Task: estimate the r2SCAN meta-GGA result for Mn₃Si (trimanganese silicide) (space group I4/mmm) (remark: metallic, and in good metals electrons carry most of the heat).
Answer: bulk-to-shear modulus ratio 1.49, longitudinal wave speed cL 6.54 km/s, transverse wave speed cT 3.89 km/s, mean sound speed 4.31 km/s, Debye temperature TD 560 K and κph,min 1.5 W m⁻¹ K⁻¹

Q: What does r2SCAN meta-GGA give for Fe2CoAl8 (space group C2/m) (remark: metallic, and in good metals electrons carry most of the heat)?
A: The bulk-to-shear modulus ratio is 1.59, the longitudinal wave speed cL is 7.01 km/s, the transverse wave speed cT is 4.10 km/s, the mean sound speed is 4.55 km/s, the Debye temperature TD is 558 K and the κph,min is 1.4 W m⁻¹ K⁻¹.

Task: estimate the r2SCAN meta-GGA result for MgFe₆As₄ (space group P-6m2) (remark: metallic, and in good metals electrons carry most of the heat).
Answer: bulk-to-shear modulus ratio 2.21, longitudinal wave speed cL 4.76 km/s, transverse wave speed cT 2.53 km/s, mean sound speed 2.82 km/s, Debye temperature TD 346 K and κph,min 0.93 W m⁻¹ K⁻¹

Task: estimate the r2SCAN meta-GGA result for Sc₉In₂Al (space group P4/mmm) (remark: metallic, and in good metals electrons carry most of the heat).
Answer: bulk-to-shear modulus ratio 1.50, longitudinal wave speed cL 5.57 km/s, transverse wave speed cT 3.31 km/s, mean sound speed 3.66 km/s, Debye temperature TD 385 K and κph,min 0.84 W m⁻¹ K⁻¹

Task: estimate the r2SCAN meta-GGA result for Ba₃Ru₂IrO₉ (space group R-3m) (remark: metallic, and in good metals electrons carry most of the heat).
Answer: bulk-to-shear modulus ratio 2.40, longitudinal wave speed cL 4.84 km/s, transverse wave speed cT 2.51 km/s, mean sound speed 2.81 km/s, Debye temperature TD 347 K and κph,min 0.95 W m⁻¹ K⁻¹

Q: What does r2SCAN meta-GGA give for LaMgZn₂Al (space group I-4m2) (remark: metallic, and in good metals electrons carry most of the heat)?
A: The bulk-to-shear modulus ratio is 1.45, the longitudinal wave speed cL is 5.03 km/s, the transverse wave speed cT is 3.02 km/s, the mean sound speed is 3.34 km/s, the Debye temperature TD is 359 K and the κph,min is 0.80 W m⁻¹ K⁻¹.

Task: estimate the r2SCAN meta-GGA result for Pd12AgB4 (space group Im-3) (remark: metallic, and in good metals electrons carry most of the heat).
Answer: bulk-to-shear modulus ratio 5.94, longitudinal wave speed cL 4.43 km/s, transverse wave speed cT 1.64 km/s, mean sound speed 1.86 km/s, Debye temperature TD 231 K and κph,min 0.74 W m⁻¹ K⁻¹

Q: What does r2SCAN meta-GGA give for Sc₂PdGa (space group P4/mmm) (remark: metallic, and in good metals electrons carry most of the heat)?
A: The bulk-to-shear modulus ratio is 2.29, the longitudinal wave speed cL is 5.14 km/s, the transverse wave speed cT is 2.70 km/s, the mean sound speed is 3.02 km/s, the Debye temperature TD is 341 K and the κph,min is 0.84 W m⁻¹ K⁻¹.

Q: What does r2SCAN meta-GGA give for Au4GaSn5 (space group Immm) (remark: metallic, and in good metals electrons carry most of the heat)?
A: The bulk-to-shear modulus ratio is 4.84, the longitudinal wave speed cL is 2.97 km/s, the transverse wave speed cT is 1.20 km/s, the mean sound speed is 1.35 km/s, the Debye temperature TD is 138 K and the κph,min is 0.35 W m⁻¹ K⁻¹.

Q: What does r2SCAN meta-GGA give for MnNi₆Ge (space group P4/mmm) (remark: metallic, and in good metals electrons carry most of the heat)?
A: The bulk-to-shear modulus ratio is 2.15, the longitudinal wave speed cL is 5.97 km/s, the transverse wave speed cT is 3.20 km/s, the mean sound speed is 3.57 km/s, the Debye temperature TD is 476 K and the κph,min is 1.4 W m⁻¹ K⁻¹.

Task: estimate the r2SCAN meta-GGA result for Mn₂P₂S₇ (space group C2).
Answer: bulk-to-shear modulus ratio 2.05, longitudinal wave speed cL 4.07 km/s, transverse wave speed cT 2.21 km/s, mean sound speed 2.47 km/s, Debye temperature TD 259 K and κph,min 0.59 W m⁻¹ K⁻¹

Task: estimate the r2SCAN meta-GGA result for Sc₂Ti₂CSb₂ (space group I4/mmm) (remark: metallic, and in good metals electrons carry most of the heat).
Answer: bulk-to-shear modulus ratio 1.75, longitudinal wave speed cL 5.44 km/s, transverse wave speed cT 3.10 km/s, mean sound speed 3.45 km/s, Debye temperature TD 387 K and κph,min 0.92 W m⁻¹ K⁻¹

Q: What does r2SCAN meta-GGA give for YCu₃O₄ (space group Pm-3n)?
A: The bulk-to-shear modulus ratio is 3.41, the longitudinal wave speed cL is 6.17 km/s, the transverse wave speed cT is 2.83 km/s, the mean sound speed is 3.19 km/s, the Debye temperature TD is 428 K and the κph,min is 1.3 W m⁻¹ K⁻¹.

Q: What does r2SCAN meta-GGA give for Cu6AuSi2 (space group C2/m) (remark: metallic, and in good metals electrons carry most of the heat)?
A: The bulk-to-shear modulus ratio is 3.24, the longitudinal wave speed cL is 4.70 km/s, the transverse wave speed cT is 2.20 km/s, the mean sound speed is 2.47 km/s, the Debye temperature TD is 313 K and the κph,min is 0.91 W m⁻¹ K⁻¹.

Q: What does r2SCAN meta-GGA give for VFeRuGe (space group F-43m) (remark: metallic, and in good metals electrons carry most of the heat)?
A: The bulk-to-shear modulus ratio is 2.77, the longitudinal wave speed cL is 5.88 km/s, the transverse wave speed cT is 2.90 km/s, the mean sound speed is 3.26 km/s, the Debye temperature TD is 414 K and the κph,min is 1.2 W m⁻¹ K⁻¹.

Task: estimate the r2SCAN meta-GGA result for La₃Pd₄Zn₂ (space group C2/m) (remark: metallic, and in good metals electrons carry most of the heat).
Answer: bulk-to-shear modulus ratio 5.06, longitudinal wave speed cL 3.44 km/s, transverse wave speed cT 1.36 km/s, mean sound speed 1.54 km/s, Debye temperature TD 164 K and κph,min 0.43 W m⁻¹ K⁻¹